PBEsol on HSE06 geometries run on wurtzite GaN, H interstitial next to a Mn dopant on a Ga site, charge +1, spin 2, about Cs symmetry, nucleus: Ga with 4 N at 1.94 to 1.97 Å, 3.34 Å from the atom with the most spin, mean of 2 alike (remark: the isotropic part lacks core polarization) finished: A_iso(⁶⁹Ga) = 27.4 MHz, ⁶⁹Ga anisotropic hyperfine parameter b (A∥ = a + 2b) = 1.46 MHz
HSE06 run on monoclinic Ga2O3, native O interstitial next to a Sn dopant on a Ga site, charge 0, spin 1/2, on the Ga site with 6 O at a mean 2.00 Å, about C1 symmetry, nucleus: Ga with 5 O at 1.86 to 2.01 Å, 2.01 Å from the atom with the most spin (remark: this charge is never the stable one; the isotropic part lacks core polarization) finished: A_iso(⁶⁹Ga) = -82.1 MHz, ⁶⁹Ga anisotropic hyperfine parameter b (A∥ = a + 2b) = -1.81 MHz